DFT results

According to r2SCAN meta-GGA, a Si vacancy with added 2 H near the interface of HfO2/SiO2 on Si(001) (distance from interface 1 3.0 Å, within Si, upper (001) face adjoining SiO<sub>2</sub>) (remark: one site in one model; a nearby site is lower; a lower state of another sort isn't counted; not checked against measurements) has a binding energy (positive if bound) relative to 2 separate atoms of interstitial H 6.5 Å into the Si (Fermi level at the VBM of Si) of 3.85 eV and a binding energy (positive if bound) relative to 2 separate atoms of interstitial H 6.5 Å into the Si (Fermi level at mid-gap of Si) of 4.63 eV.